{"formula": "tetragonal Cu2GeSb2S6", "sg": "P-42c", "xc": "DFT-HSE06", "calculated electronic band gap [eV]": 1.8}